Simulation summary

Mn₅B₆ (space group Cmmm)
functional: r²SCAN+DMFT at 600 K with a fixed double counting
relative DMFT spectral weight of the magnetic ions at the poorer gap edge (taken as 0 for no gap or a gap set by a wide band): 0.00 %

HfTi₂C₃ (space group P-3m1)
functional: r²SCAN
G: 189 GPa
E-modulus: 453 GPa